Calculated properties

Task: estimate the r²SCAN+D3(BJ) result for Ba1 H1 In1 Sn1 (space group #156) (remark: doubtful: it includes the strain energy of another functional's geometry).
Answer: ΔEf -0.61 eV atom⁻¹

Q: What does PET-OMAD-S (machine-learned potential) give for Hf2IrPdSi2 (space group Pmc21) (1 + 1 superlattice)?
A: The ΔEf is -1.06 eV atom⁻¹.

Task: estimate the r²SCAN+D4 result for a sheet of LuOBr (two layers, parallel, Br over Br).
Answer: CBM depth below vacuum 3.22 eV

Q: What does PBEsol+DMFT give for MnPd4Ni3 (space group I4/mmm)?
A: The long-time d-shell moment in the paramagnet (maximum over sites) is 3.986 μB and the largest unscreened (instantaneous) d-shell local moment is 4.081 μB.